{"compound": "CsTlBe2F8", "space_group": "C2/m", "method": "r2SCAN meta-GGA", "electrons per atom (filled shells, Cs 5p)": 5.9, "band centre from the valence band top (filled shells, Cs 5p) [eV]": -3.81, "electrons per atom (filled shells, Tl 6s)": 0.6, "band centre from the valence band top (filled shells, Tl 6s) [eV]": -5.47, "electrons per atom (filled shells, Tl 6p)": 0.5, "band centre from the valence band top (filled shells, Tl 6p) [eV]": -3.34}